[r2SCAN+U+rVV10] Rb3K3NiBr8 (R-3m): formation enthalpy = -1.67 eV per atom